Calculated properties

Task: estimate the PBE0-D3(BJ)//ωB97X-D3(BJ) result for the encounter complex for gas-phase conversion of NbHF4 and AlH3 into NbH2F3 and AlH2F by ligand exchange (2S+1 = 1) (remark: not checked against measurements).
Answer: 298 K enthalpy referenced to the isolated reactants -101.6 kJ mol⁻¹

Q: What does ωB97M-V//ωB97X-D3(BJ) give for the reactant complex of the gas-phase oxidative addition NiCl2 + GeH4 → NiH(GeH3)Cl2 (triplet) (remark: not checked against measurements)?
A: The 298 K enthalpy referenced to the isolated reactants is -26.6 kJ mol⁻¹.

Q: What does ωB97M-V//ωB97X-D3(BJ) give for the reactant complex of the gas-phase abstraction Cu(iPr-amd) + O → Cu(CH3CH(CH3)NC(CH2)NCH(CH3)CH3) + OH (triplet; iPr-amd: N,N'-diisopropylacetamidinate) (remark: not checked against measurements)?
A: The 298 K enthalpy referenced to the isolated reactants is -250.1 kJ mol⁻¹.

Q: What does PW6B95-D3(BJ)//ωB97X-D3(BJ) give for a reaction intermediate of MoHCl3 + AlH3 → MoH2Cl2 + AlH2Cl (ligand exchange, gas phase) (2S + 1 = 3, old and new bonds coexisting) (remark: not checked against measurements)?
A: The 298 K enthalpy referenced to the isolated reactants is -119.0 kJ mol⁻¹.

Task: estimate the r2SCAN-D4//ωB97X-D3(BJ) result for the reactant complex of the gas-phase ligand exchange Cu(iPr-amd) + SiH(CH3)3 → CuH + Si(CH3)3(N(C(CH3)(NCH(CH3)2))(CH(CH3)2)) (singlet; iPr-amd: N,N'-diisopropylacetamidinate) (remark: not checked against measurements).
Answer: 298 K enthalpy referenced to the isolated reactants -131.6 kJ mol⁻¹

Q: What does PW6B95-D3(BJ)//ωB97X-D3(BJ) give for the reactant complex of the gas-phase abstraction Rh(Me-amd)(CO)2 + F → Rh(CH3NC(CH3)NCH2)(CO)2 + HF (doublet; Me-amd: N,N'-dimethylacetamidinate) (remark: not checked against measurements)?
A: The 298 K enthalpy referenced to the isolated reactants is -233.9 kJ mol⁻¹.

Task: estimate the PBE0-D3(BJ)//ωB97X-D3(BJ) result for the gas-phase adduct of Ru(CO)4 with HF preceding oxidative addition to form RuHF(CO)4 (2S+1 = 1) (remark: not checked against measurements).
Answer: 298 K enthalpy referenced to the isolated reactants -23.9 kJ mol⁻¹

Q: What does ωB97M-V//ωB97X-D3(BJ) give for the post-reactive complex for ReCl5 + SiH2Cl2 → ReHCl4 + SiHCl3 (ligand exchange, gas phase) (spin multiplicity 3) (remark: not checked against measurements; strong spin-orbit coupling is left out)?
A: The 298 K enthalpy referenced to the isolated reactants is -49.0 kJ mol⁻¹.

Q: What does ωB97M-V//ωB97X-D3(BJ) give for the reactant complex of the gas-phase ligand exchange ZrF4 + SiH(CH3)3 → ZrHF3 + SiF(CH3)3 (singlet) (remark: not checked against measurements)?
A: The 298 K enthalpy referenced to the isolated reactants is -29.9 kJ mol⁻¹.

Q: What does r2SCAN-D4//ωB97X-D3(BJ) give for the product complex in the WO(SiCl3)F3 + SiCl3F silylation channel of the gas-phase WOF4 + Si2Cl6 reaction (2S+1 = 1) (remark: not checked against measurements)?
A: The 298 K enthalpy referenced to the isolated reactants is -23.0 kJ mol⁻¹.

Task: estimate the r2SCAN-D4//ωB97X-D3(BJ) result for the reactant complex of the gas-phase protolysis Ti(CH3)(NH2)Cl2 + NH3 → Ti(CH3)(NH2)2Cl + HCl (singlet) (remark: not checked against measurements).
Answer: 298 K enthalpy referenced to the isolated reactants -56.3 kJ mol⁻¹

Task: estimate the r2SCAN-D4//ωB97X-D3(BJ) result for the product complex of the gas-phase ligand exchange Co(acac)2 + SiCl4 → Co(acac)Cl + SiCl3OC(CH3)(CHC(CH3)(O)) (quartet; acac: acetylacetonate) (remark: not checked against measurements).
Answer: 298 K enthalpy referenced to the isolated reactants -29.2 kJ mol⁻¹

Task: estimate the PW6B95-D3(BJ)//ωB97X-D3(BJ) result for the product complex of the gas-phase silylation Cu(dmap)2 + Si2H6 → Cu(SiH3)(dmap) + SiH3OCH(CH2N(CH3)2)(CH3) (doublet; dmap: 1-dimethylamino-2-propoxide) (remark: not checked against measurements).
Answer: 298 K enthalpy referenced to the isolated reactants -69.4 kJ mol⁻¹

Task: estimate the PW6B95-D3(BJ)//ωB97X-D3(BJ) result for a reaction intermediate of MoI4 + BCl3 → MoClI3 + BCl2I (ligand exchange, gas phase) (2S + 1 = 3, old and new bonds coexisting) (remark: not checked against measurements).
Answer: 298 K enthalpy referenced to the isolated reactants 16.1 kJ mol⁻¹

Task: estimate the PW6B95-D3(BJ)//ωB97X-D3(BJ) result for the reactant complex of the gas-phase ligand exchange Ti(N(CH3)2)2Cl2 + BH3 → TiH(N(CH3)2)Cl2 + BH2N(CH3)2 (2S+1 = 1) (remark: not checked against measurements).
Answer: 298 K enthalpy referenced to the isolated reactants -67.9 kJ mol⁻¹

Task: estimate the ωB97M-V//ωB97X-D3(BJ) result for the reactant complex of the gas-phase ligand exchange Hf(N(CH3)2)3Cp + Zn(C2H5)2 → Hf(N(CH3)2)2(C2H5)Cp + Zn(N(CH3)2)(C2H5) (singlet) (remark: not checked against measurements).
Answer: 298 K enthalpy referenced to the isolated reactants -45.0 kJ mol⁻¹

Q: What does ωB97M-V//ωB97X-D3(BJ) give for the encounter complex for gas-phase conversion of ReF6 and Al(CH3)2Cl into ReClF5 and Al(CH3)2F by ligand exchange (doublet state) (remark: not checked against measurements; strong spin-orbit coupling is left out)?
A: The 298 K enthalpy referenced to the isolated reactants is -27.7 kJ mol⁻¹.

Task: estimate the PW6B95-D3(BJ)//ωB97X-D3(BJ) result for the product complex of the gas-phase ligand exchange WO2Cl2 + AlH(CH3)2 → WH(O)2Cl + Al(CH3)2Cl (singlet) (remark: not checked against measurements).
Answer: 298 K enthalpy referenced to the isolated reactants -163.6 kJ mol⁻¹

Task: estimate the ωB97M-V//ωB97X-D3(BJ) result for the encounter complex for gas-phase conversion of SiHCl(CH3)2 and AlH3 into SiH2ClCH3 and AlH2(CH3) by ligand exchange (2S+1 = 1) (remark: not checked against measurements).
Answer: 298 K enthalpy referenced to the isolated reactants -43.1 kJ mol⁻¹

Task: estimate the PBE0-D3(BJ)//ωB97X-D3(BJ) result for the post-reactive complex for GeCl4 + Ga(CH3)3 → GeCl3CH3 + Ga(CH3)2Cl (ligand exchange, gas phase) (2S+1 = 1) (remark: not checked against measurements).
Answer: 298 K enthalpy referenced to the isolated reactants -132.5 kJ mol⁻¹

Task: estimate the PW6B95-D3(BJ)//ωB97X-D3(BJ) result for the reactant complex of the gas-phase abstraction Al(CH3CH(CH3)O)(CH3)2 + O → Al(CH3C(CH3)O)(CH3)2 + OH (spin multiplicity 3) (remark: not checked against measurements).
Answer: 298 K enthalpy referenced to the isolated reactants -154.7 kJ mol⁻¹

Task: estimate the PW6B95-D3(BJ)//ωB97X-D3(BJ) result for the reactant complex of the gas-phase protolysis Ta(CH3)3Cl2 + CH3C(O)OH → Ta(CH3C(O)O)(CH3)2Cl2 + CH4 (singlet) (remark: not checked against measurements).
Answer: 298 K enthalpy referenced to the isolated reactants -37.8 kJ mol⁻¹